{"compound": "In2Te", "space_group": "Cmcm", "system": "neutral In vacancy, site 4c at 0 0.34 0.25, In-rich", "method": "r2SCAN+rVV10", "formation enthalpy [eV]": 0.54}